Lu2Si2O7 (Fd-3m), -0.5% uniaxial strain along [110] by DFT (r2SCAN) (remark: doubtful) => hole eff. mass (directional harmonic avg.) 1.347 mₑ
tetragonal Cu₈O₃S (No. 111), uniaxial strain ε = +2% along [110] by DFT (PBEsol) => hole eff. mass (directional harmonic avg.) 0.324 mₑ, E(ε) − E(0) -0.029 meV per atom, uniaxial stress (+ tensile, − compressive) -0.017 GPa
orthorhombic ordered Ge₀.₅Si₀.₅O₂ (No. 20), ε = +2% along [001], all other strain components zero by DFT (PBEsol) => hole eff. mass (directional harmonic avg.) 2.608 mₑ, E(ε) − E(0) 0.401 meV per atom, uniaxial stress (+ tensile, − compressive) 0.856 GPa
zinc-blende CdTe (F-43m) by DFT (PBEsol) => hole eff. mass (directional harmonic avg.) 0.137 mₑ [experimental value: hole mass 0.66 m_e (zincblende)]